Q: What does PBEsol on r2SCAN+rVV10 geometries give for a slab model of the tetragonal HfO2 (101) surface (P42/nmc, free-standing, 6 cation layers) (indexed on a 3.6 × 3.6 × 5.2 Å cell, bare, doped with 1 Nb for Hf and 1 N for O per 45 Å² cell, dopants in the outermost cation layer) (remark: not checked against measurements; the doped film is only metastable)?
A: The solution energy (taking up monoclinic NbON and giving off monoclinic HfO2) is 0.274 eV per Nb and the vacuum-level offset of the doped film minus that of the undoped film (dopant-side face relative to the opposite face) is -0.08 eV.

Q: What does rev-vdW-DF2 give for octafluorocyclobutane adsorbed on bare Ru(0001) (adsorbed without dissociation, 0.99/nm²) (remark: the same calculation in r2SCAN+rVV10 missed its lab check)?
A: The adsorption energy (negative if bound) is -0.28 eV.

Q: What does r2SCAN on r2SCAN+rVV10 geometries give for a Cl atom (in Cl5Ta; bonded to Ta; Cl-Ta 2.26 Å) of reacted TaCl5 (inserted into a surface Si-O bond) on amorphous SiO2 after drying, with 1.4 free OH/nm² and exposed, strained Si centers (θ = 0.69 nm⁻²) (remark: one small patch, and a learned potential made the glass; the surface is metastable, as it has a lower form; other products may be lower)?
A: The Cl Bader charge (ground state) is -0.48 e, the Bader charge on Cl in the core-hole state, including the charge of the hole is 0.12 e and the screening electrons gained by the adsorbate with the core hole (Bader count, which overstates charge transfer) is 0.13.

Task: estimate the scalar-relativistic CCSD(T) result for the P + Sn system (two neutral atoms in free space) (zero of energy at infinitely separated atoms, lowest electronic state obtained) (remark: not checked against measurements).
Answer: E_int at R = 0.6 Å 818.8 eV, E_int at R = 0.7 Å 499.2 eV, E_int at R = 0.8 Å 300.6 eV, E_int at R = 0.9 Å 184.9 eV, E_int at R = 1 Å 117.6 eV and E_int at R = 1.1 Å 76.88 eV

Task: estimate the HSE06 hybrid DFT result for a complex of a Ge substitutional and a Si interstitial in diamond cubic Si (Fd-3m, #227) (charge +1, spin 1/2, about Cs symmetry, nucleus: Ge with 4 Si at 2.39 to 2.43 Å, part of the defect, 3.09 Å from the atom with the most spin) (remark: this charge is never the stable one).
Answer: net unpaired spin inside the atomic Voronoi polyhedron 0.016 electrons, PAW-sphere s spin population of the atom 0.003 electrons, Np↑ − Np↓ in the atom's PAW sphere 0.003 electrons and d-orbital spin population in the atom's PAW sphere 0.002 electrons

Q: What does r2SCAN+rVV10 give for Pca2₁ Hf0.5Zr0.5O2 with 6.25% Al on cation sites, compensated by vacancies on 1.56% of O sites (on a (001) polar-phase template at 0% epitaxial strain, in its own energetically favored orientation, one Hf15Zr15Al2O63 quasirandom configuration)?
A: The volume per cation is 33.21 Å3 and the average in-plane normal stress, (σ1 + σ2)/2, tension positive is 0.0 GPa.

Task: estimate the r2SCAN on r2SCAN+rVV10 geometries result for a C atom (in CH3; bonded to 3 H, and to Al of the surface) of reacted SiMe3F (split into C2H6FSi (on Al and O) and CH3 (on Al)) on Al2O3(0001) (α phase, clean surface) (θ = 0.73 nm⁻²) (remark: other products may be lower).
Answer: C Bader charge (ground state) -0.71 e, Bader charge on C in the core-hole state, including the charge of the hole -1.35 e and screening electrons gained by the adsorbate with the core hole (Bader count, which overstates charge transfer) 0.15

Q: What does HSE06 hybrid DFT give for V_Ga near the interface of pseudomorphic Al0.5Ga0.5N on GaN(0001) (6.0 Å into the Al0.5Ga0.5N from interface 2, the N-face (000-1) of GaN against Al0.5Ga0.5N, site bonded to 4 N) (remark: one site in one model; a nearby site is lower; a lower state of another sort isn't counted; this method missed its lab check)?
A: The vertical trap level above EV of GaN, charge state -2 → -3 is 2.74 eV, the E_rel (q: -2 → -3, after the vertical transition) is 0.79 eV, the vertical trap level above EV of GaN, charge state -3 → -2 is 1.34 eV, the E_rel (q: -3 → -2, after the vertical transition) is 0.61 eV and the total mass-weighted displacement, -2/-3 is 1.6 amu^½ Å.

Task: estimate the ωB97M-V/C-PCM//B3LYP-D4 result for HF-mediated Si–O bond scission in aqueous Si(OH)3-OZr(OH)3 (a molecular model of zirconium silicate) (3 additional explicit water molecules, 1 M etchant, associative pathway, not the lowest path found) (remark: this method missed its lab check; the metal has fewer neighbors than in many solids, so may react far more easily than its film; the metal may hold too few waters; forms with a further bridge, which can be much lower, were left out).
Answer: overall free-energy barrier ΔG‡ (25 °C, largest climb from the reactants or any earlier minimum) 61.3 kJ mol⁻¹

Q: What does rev-vdW-DF2 give for adsorbed SiCl3CH2CHCH2 on the Ni-terminated (100) surface of δ-Ni2Si (axis convention b < a < c)?
A: The vibrational zero-point energy change accompanying adsorption is 0.03 eV, the net QTAIM charge on the adsorbate is -0.12 e, the adsorption-induced work function change at a coverage of one adsorbate per 1.05 nm² is -0.45 eV and the wavenumber of the stiffest harmonic adsorbate mode is 3116 cm⁻¹.

Q: What does PBEsol ΔSCF on r2SCAN geometries give for a complex of an Y-on-Hf substitution and a H interstitial defect in monoclinic HfO2 (P2_1/c, #14) (charge 0, atom: Y with 7 O at 2.15 to 2.35 Å and 1 H at 2.71 Å, part of the defect) (remark: such values missed their lab check, which had only other elements)?
A: The ΔEB(Y 3d) relative to Y_Hf (q = -1) is 0.41 eV.

Q: What does ωB97M-V//ωB97X-D3(BJ) give for dissociative ionization of gaseous WSF2 into WF2 + S⁺ + 2 e⁻ by electron impact (remark: not checked against measurements; a ground state's spin is unsure)?
A: The thermochemical threshold at 0 K is 15.48 eV.

Task: estimate the PBE0-D3(BJ) on r2SCAN+rVV10 geometries result for the reaction Si-Si + HF → Si-F + H-Si of one molecule with one Si-Si bond in amorphous SiOₓ with x = 1.5 (modelled as Si44O66) (at one 2.34 Å bond picked as typical, with the attacked Si bonded to 2 O and 2 Si, and the leaving Si to 4 Si at angles of 96°, 97° and 104° to the bond) (remark: the same calculation in r2SCAN+rVV10 missed its lab check on reaction energies; the glass is a bond-switching model).
Answer: product-state energy with the free molecule plus empty glass as the zero of energy (negative = more stable) -0.62 eV

Q: What does scalar-relativistic r2SCAN give for an isolated pair of neutral Fe and Se atoms (lowest electronic state found)?
A: The splitting between the two lowest-energy electron configurations found (R = 0.7 Å) is 0.69 eV, the splitting between the two lowest-energy electron configurations found (R = 0.8 Å) is 0.23 eV, the splitting between the two lowest-energy electron configurations found (R = 0.9 Å) is 0.06 eV, the splitting between the two lowest-energy electron configurations found (R = 1 Å) is 0.88 eV, the splitting between the two lowest-energy electron configurations found (R = 1.1 Å) is 0.08 eV and the splitting between the two lowest-energy electron configurations found (R = 1.2 Å) is 0.22 eV.

Q: What does RPBE on r2SCAN geometries give for a Nb-on-Sc substitution in Al3Sc intermetallic (Pm-3m, #221) (element-rich limits at μi = μi(pure element) or where a vacancy formation energy reaches zero, other compounds neglected) (remark: not checked against measurements)?
A: The dissolution energy of Nb from bulk Nb (Al-rich) is -1.12 eV and the dissolution energy of Nb from bulk Nb (Sc-rich) is 0.63 eV.

Task: estimate the binary-encounter-Bethe (BEB) theory on Hartree-Fock orbitals with an ωB97M-V threshold result for gaseous CrOCl (name: chlorooxochromium) (remark: not checked against measurements; its ionization threshold is unsure; Hartree-Fock's electronic state may differ from DFT's).
Answer: k_ion (Maxwellian electrons, kBT = 2 eV) 1.3e-16 m³/s, k_ion (Maxwellian electrons, kBT = 3 eV) 1.2e-15 m³/s, k_ion (Maxwellian electrons, kBT = 5 eV) 8.8e-15 m³/s and k_ion (Maxwellian electrons, kBT = 10 eV) 4.8e-14 m³/s